Computed values

PET-OMat-S (machine-learned potential) gives CuGa3Sb2Se2 (P-4m2, no. 115) (remark: without LO-TO splitting) a highest optical phonon frequency at Γ of 227 cm⁻¹. PBEsol predicts that BaCu2O2 (I41/amd, no. 141) (remark: without LO-TO splitting) has a highest optical phonon frequency at Γ of 609 cm⁻¹. r2SCAN predicts that SnPbGe4S2Te4 (Cm, no. 8) (remark: without LO-TO splitting) has a highest optical phonon frequency at Γ of 219 cm⁻¹. PBEsol predicts that Ti2Ru3Sb2 (R3m) (remark: without LO-TO splitting) has a highest optical phonon frequency at Γ of 265 cm⁻¹. rVV10 predicts that Bi2OS2 (P4/nmm, no. 129) (+6.75% shear deformation between [001] and [100]) (remark: without LO-TO splitting) has a highest optical phonon frequency at Γ of 447 cm⁻¹. r2SCAN gives Hf3Fe2Ni (P4/mmm, no. 123) (uniaxial strain ε = +3% along [100]) (remark: without LO-TO splitting) a highest optical phonon frequency at Γ of 233 cm⁻¹. PBEsol predicts that Ta3Ni (P4/mmm, no. 123) (remark: without LO-TO splitting) has a highest optical phonon frequency at Γ of 200 cm⁻¹. MACE-MPA-0 (machine-learned potential) predicts that TiAlCu2 (P4/nmm, no. 129) (remark: without LO-TO splitting) has a highest optical phonon frequency at Γ of 291 cm⁻¹. PBEsol gives Sr2CN2BrI (Cm) (on the lattice of Ba2CN2BrI) (remark: without LO-TO splitting) a highest optical phonon frequency at Γ of 1973 cm⁻¹. PBEsol predicts that Cs2ThCl4IBr (Cm, no. 8) (remark: without LO-TO splitting) has a highest optical phonon frequency at Γ of 283 cm⁻¹. LDA gives L12 AlCu3 (under 3 GPa) (remark: without LO-TO splitting) a highest optical phonon frequency at Γ of 321 cm⁻¹. r2SCAN predicts that Mg2Zn3S4Se (Imm2, no. 44) (remark: without LO-TO splitting) has a highest optical phonon frequency at Γ of 411 cm⁻¹.